K$_{3}$Cu$_{3}$As$_{2}$ (space group R-3m, rhombohedral) by PBEsol -> average volume per atom 23.8 Å3/atom
BaAuGa2Al (space group I-4m2) by PET-MAD-S 1.6 (machine-learned potential) -> average volume per atom 22.4 Å3/atom
stannite-type Ag2ZnGeS4 by PBEsol -> average volume per atom 20.9 Å3/atom
MgTiCuZn (space group F-43m, cubic) by LDA -> average volume per atom 14.3 Å3/atom
CaLa$_{2}$Ga$_{3}$ (space group P4/mmm, tetragonal) by SevenNet-0 (machine-learned potential) -> average volume per atom 26.3 Å3/atom
NbZn$_{2}$Ga (space group P4/mmm, tetragonal) by SevenNet-l3i5 (machine-learned potential) -> average volume per atom 15.5 Å3/atom
SrTaO$_{2}$ (space group C2/m, monoclinic) by r2SCAN -> average volume per atom 13.4 Å3/atom
InZr2N3 (space group C2/m) by r2SCAN -> average volume per atom 12.3 Å3/atom